formula; case; theory; remark; BE(Ru 3d5/2) relative to the Fermi edge with single-line experimental calibration [eV]; ΔBE(Ru 3d5/2) vs. the substrate peak [eV]; initial-state part of BE(Ru 3d5/2) − BE(substrate Ru 3d5/2) [eV]; core-hole screening contribution to the Ru 3d5/2 BE shift relative to the substrate signal [eV]
uncovered (0001) face of ruthenium; "surface Ru atom (bonded to 9 Ru, and to S of the adsorbate; level with the adsorbate-free surface's top heavy atom) beside reacted PhSH (split into C6H5S (on Ru) and H (on Ru)), coverage = 0.99/nm2"; r2SCAN ΔSCF on r2SCAN+rVV10 geometries; "its lab check passed, but had no case like this; other products may be lower"; 279.76; -0.23; -0.22; -0.01